## YScAlN3 (space group P3m1, trigonal)
GGA-PBEsol results
formation enthalpy: -1.63 eV atom⁻¹

## Cd2AuSn (space group F-43m)
GGA-PBEsol results
formation enthalpy: 0.05 eV atom⁻¹

## HfNiGe (space group F-43m)
PET-OMat-S (machine-learned potential) results
formation enthalpy: -0.74 eV atom⁻¹

## Li4HI3 (space group Pm-3m, cubic)
LDA results
formation enthalpy: -1.10 eV atom⁻¹

## InGaPAs (space group P3m1)
PW91 results
formation enthalpy: -0.30 eV atom⁻¹

## TaNb (space group Pm-3m)
GGA-PBE results
formation enthalpy: 0.00 eV atom⁻¹

## AuInSn (space group P4/nmm, tetragonal)
LDA results
remark: doubtful: it includes the strain energy of another functional's geometry
formation enthalpy: -0.15 eV atom⁻¹

## MgZnSe2 (space group R-3m)
r²SCAN results
formation enthalpy: -0.97 eV atom⁻¹

## InGaN2 (space group R3m)
PET-OMat-S (machine-learned potential) results
formation enthalpy: -0.17 eV atom⁻¹

## ZrTaSi (space group Ima2)
r²SCAN results
formation enthalpy: -0.68 eV atom⁻¹

## HfPd2Li (space group Fm-3m, cubic)
GGA-PBEsol results
formation enthalpy: -0.60 eV atom⁻¹

## Sc2NiPd (space group Fm-3m, cubic)
LDA results
formation enthalpy: -0.71 eV atom⁻¹